Calculated properties

| Formula | Space group | System | Method | Mean atomic volume [Å³/atom] |
|---|---|---|---|---|
| anti-CdI2-type Ti₂O | - | +1% uniaxial strain along [1-100] | hybrid DFT (HSE06) | 12.0 |
| orthorhombic PtTa | Cmcm, no. 63 | +3% biaxial strain in the (010) plane | BEEF-vdW | 17.5 |
| tetragonal AlHg₂AuS₄ | I4̄2m, no. 121 | - | DFT-PBEsol | 22.8 |
| monoclinic W₂MoTa | P2/m, no. 10 | - | SevenNet-0 (machine-learned potential) | 16.6 |